Computed values

Compound & Space group & System & Functional & Density of electronic states g(E) within roughly 0.2 eV on either side of the Fermi level [states/eV per atom] \\
\hline
hexagonal ZrN & P6$_{3}$/mmc, No. 194 & (10-10) facet, film 8.2 angstroms in thickness & rVV10 & 0.391 \\
orthorhombic ordered Hf$_{0.5}$Ti$_{0.5}$Si & Pmc2$_{1}$, No. 26 & - & r²SCAN+D3(BJ)-ATM+SOC & 0.251 \\